Computed values

Σ7 (321)[-111] symmetric tilt grain boundary in bcc Mo, 0 K tensile test along the boundary normal without Poisson contraction, 30-site bicrystal, smallest width 2.7 Å, boundary separation 13 Å, cutoff energy 450 eV, strain referenced to the pristine bicrystal length, tensile positive by PBEsol (remark: not fully relaxed) -> normal stress (at 18% strain) 15.4 GPa
one S atom on free-standing monolayer 1H-WS2 with one S vacancy in the upper face by HSE06-D3(BJ) on r²SCAN+rVV10 geometries (remark: r2SCAN+rVV10 missed the one such barrier measured; bonds of the sheet break open; the guest pulls one of the sheet's atoms from its place; the atom probably desorbs more easily than it passes; changing places with one of the sheet's atoms may be far easier; partly strain, at r2SCAN+rVV10's lattice constant) -> barrier to pass through the sheet from where it lands (from above) 7.70 eV, barrier to pass through the sheet from where it lands (from below) 3.15 eV
reaction HCOOH* → CHOH* + O* on Ru(0001) precovered with 1.3 DMBD per nm², 1.59 nm² cell, dmbd: 2,3-dimethylbutadiene by RPBE//rev-vdW-DF2 (remark: any barrier to entering the layer is left out) -> energy of the transition state relative to the gas-phase reactant 0.80 eV
a-Ga-Zn-O (cation ratio Ga:Zn = 5:1), Zn atom (bonded to 4 O; to 5 O without the defect; 3.56 Å from the defect) at an O vacancy holding one H (charge -1; as H on metal; the missing O was bonded to 3 Ga; nearest metals Ga at 1.8 Å, Ga at 1.8 Å, Ga at 1.9 Å, Zn at 3.6 Å and Ga at 3.6 Å) by r2SCAN (remark: such values missed their lab check; a learned potential made the glass; metals trap two of the electrons; the sign means little, as η is near 1) -> quadrupole coupling C_Q of ⁶⁷Zn -22.3 MHz, field-gradient asymmetry η 0.90